Calculated properties

non-crystalline InGaZnO₄ formed by cooling at 270 kelvin per picosecond, O atom (bonded to 3 In and 1 Ga; to 2 In and 1 Ga without the defect; 2.76 Å from the defect) at an O vacancy holding two H (charge 0; as two H on metals; the missing O was bonded to 2 In, 1 Ga and 1 Zn; nearest metals Ga at 1.8 Å, In at 2.2 Å, In at 2.3 Å, Zn at 2.3 Å and In at 3.6 Å); LAK on r²SCAN geometries (remark: such values missed their lab check; a learned potential made the glass); quadrupole coupling C_Q of ¹⁷O: 2.40 MHz